With DD-PBE0 on HSE06 geometries, we obtain for scandium in an interstitial position in c-silicon (charge +2, spin 1/2, about C3v symmetry, nucleus: Si with 4 Si at 2.33 to 2.48 Å and 1 Sc at 2.49 Å, 2.49 Å from the atom with the most spin) (remark: the isotropic part lacks core polarization) a ²⁹Si Fermi contact term of -69.6 MHz and an anisotropic ²⁹Si hyperfine constant b (A∥ = a + 2b) of -2.99 MHz.